DFT results

| compound | symmetry | system | functional | remark | λ | 300 K electron mean free path [nm] | experimental value |
|---|---|---|---|---|---|---|---|
| ScTi₂N | Cmmm, no. 65 | - | r²SCAN | - | 0.400 | 3.946 | - |
| WC-type NbN | - | [11-20], [1-100] shear strain component = +4.5% | r²SCAN | doubtful | 0.072 | 35.39 | unstrained NbN (phase not stated): electron–phonon coupling constant 0.95 (femtosecond pump-probe reflectivity) |